Simulation summary

Calculations on Nb on Hf's site next to interstitial H in monoclinic HfO2 [P21/c] (net spin 0 μB at charge +2 and 1 μB at charge +1, in a metastable form at charge +1) with DD-r2SCAN (remark: the pair isn't bound at some charges) yield a transition level above valence band (+2/+1) of 3.93 eV and a transition level below conduction band (+2/+1) of 2.65 eV.
Calculations on substitutional boron on the gallium site complexed with substitutional magnesium on the gallium site (B$_\text{Ga}$–Mg$_\text{Ga}$) in GaN (in its lowest form at each charge) with DD-r2SCAN (remark: not checked against measurements) yield a transition level above valence band (0/-1) of 0.93 eV, a pressure coefficient of the transition level's height above the valence band (0/-1) of -41 meV/GPa and a pressure coefficient of the transition level's depth below the conduction band (0/-1) of 78 meV/GPa.
Calculations on substitutional boron on the silicon site complexed with substitutional sulfur on the carbon site (B$_\text{Si}$–S$_\text{C}$) in 4H-CSi [P6$_{3}$mc] (in its lowest form at each charge) with DD-r2SCAN (remark: its two charges lie on unlike sites or axes; not checked against measurements) yield a transition level above valence band (+1/0) of 3.10 eV, a pressure coefficient of the transition level's height above the valence band (+1/0) of 5 meV/GPa and a pressure coefficient of the transition level's depth below the conduction band (+1/0) of -2 meV/GPa.
Calculations on substitutional calcium on the zirconium site complexed with an oxygen vacancy defect (Ca$_\text{Zr}$–Vac$_\text{O}$) in monoclinic O$_{2}$Zr [P2$_{1}$/c] (in its lowest form at each charge) with r²SCAN (remark: its two charges lie on unlike sites or axes; not checked against measurements) yield a transition level above valence band (0/-1) of 3.43 eV, a pressure coefficient of the transition level's height above the valence band (0/-1) of 9 meV/GPa and a pressure coefficient of the transition level's depth below the conduction band (0/-1) of -8 meV/GPa.